amorphous Hf0.87Zr0.13O1.825N0.117 was studied in r²SCAN+rVV10 (remark: a learned potential made the glass; this method failed its lab check; its conductivities tend to be low), where its thermal conductivity at 300 K from Allen-Feldman theory equals 0.836 W/m·K and its thermal diffusivity a (T = 300 K) equals 0.334 mm²/s.
Within r²SCAN+rVV10, amorphous (SnO2)0.69(ZnO)0.31 (remark: a learned potential made the glass; this method failed its lab check; its conductivities tend to be low) is found to have a thermal conductivity at 300 K from Allen-Feldman theory of 0.803 W/m·K and a thermal diffusivity a (T = 300 K) of 0.321 mm²/s.
Within r²SCAN+rVV10, amorphous Al53Ge36Sr11 oxide (remark: a learned potential made the glass; this method failed its lab check; its conductivities tend to be low) is found to have a thermal conductivity at 300 K from Allen-Feldman theory of 0.860 W/m·K and a thermal diffusivity a (T = 300 K) of 0.379 mm²/s.
amorphous Si14Sb15Se71 was studied in r²SCAN+rVV10 (remark: a learned potential made the glass; this method failed its lab check; its conductivities tend to be low), where its thermal conductivity at 300 K from Allen-Feldman theory equals 0.131 W/m·K and its thermal diffusivity a (T = 300 K) equals 0.104 mm²/s.
amorphous 81.7SnO2·18.3Ga2O3 was studied in r²SCAN+rVV10 (remark: a learned potential made the glass; this method failed its lab check; its conductivities tend to be low), where its thermal conductivity at 300 K from Allen-Feldman theory equals 0.841 W/m·K and its thermal diffusivity a (T = 300 K) equals 0.338 mm²/s.
amorphous Hf0.85Lu0.09Sr0.06O0.758N0.758 was studied in r²SCAN+rVV10 (remark: a learned potential made the glass; this method failed its lab check; its conductivities tend to be low), where its thermal conductivity at 300 K from Allen-Feldman theory equals 0.790 W/m·K and its thermal diffusivity a (T = 300 K) equals 0.331 mm²/s.
Within r²SCAN+rVV10, amorphous 58.5SiO2·17Al2O3·24.6ZrO2 (remark: a learned potential made the glass; this method failed its lab check; its conductivities tend to be low) is found to have a thermal conductivity at 300 K from Allen-Feldman theory of 0.888 W/m·K and a thermal diffusivity a (T = 300 K) of 0.436 mm²/s.
amorphous Ge13Sb14Te73 was studied in r²SCAN+rVV10 (remark: a learned potential made the glass; this method failed its lab check; its conductivities tend to be low), where its thermal conductivity at 300 K from Allen-Feldman theory equals 0.152 W/m·K and its thermal diffusivity a (T = 300 K) equals 0.130 mm²/s.
amorphous Zr0.53Hf0.32Si0.15O1.042N0.639 was studied in r²SCAN+rVV10 (remark: a learned potential made the glass; this method failed its lab check; its conductivities tend to be low), where its thermal conductivity at 300 K from Allen-Feldman theory equals 0.854 W/m·K and its thermal diffusivity a (T = 300 K) equals 0.359 mm²/s.
amorphous 41.6HfO2·19.5La2O3·28.6SiO2·10.4Al2O3 was studied in r²SCAN+rVV10 (remark: a learned potential made the glass; this method failed its lab check; its conductivities tend to be low), where its thermal conductivity at 300 K from Allen-Feldman theory equals 0.679 W/m·K and its thermal diffusivity a (T = 300 K) equals 0.309 mm²/s.
amorphous 77.3SiO2·13.6Y2O3·9.1SrO was studied in r²SCAN+rVV10 (remark: a learned potential made the glass; this method failed its lab check; its conductivities tend to be low), where its thermal conductivity at 300 K from Allen-Feldman theory equals 0.729 W/m·K and its thermal diffusivity a (T = 300 K) equals 0.378 mm²/s.
amorphous Hf0.8Y0.12Sr0.08O1.697N0.108 was studied in r²SCAN+rVV10 (remark: a learned potential made the glass; this method failed its lab check; its conductivities tend to be low), where its thermal conductivity at 300 K from Allen-Feldman theory equals 0.774 W/m·K and its thermal diffusivity a (T = 300 K) equals 0.322 mm²/s.